First-principles data

[PBEsol (partly with r²SCAN force constants) + T-matrix and Boltzmann transport] 4H-SiC (P63mc), Sn on C's site, 4H polytype, hexagonal (h) C site, charge +1, 1 unpaired electron, no free-carrier scattering, 1e20 defects/cm³, averaged over directions (remark: the same calculation in r2SCAN missed its lab check on dopants that give free carriers; the defect's scattering is probably a little low; leaves out scattering by the defect's spin or reorientation; rough, as its electronic state depends on the k-points; sensitive to a small gap between the defect's levels): κ_lat(200 K) = 164 W/m-K, κ_lat(400 K) = 92.6 W/m-K, κ_lat(600 K) = 68.8 W/m-K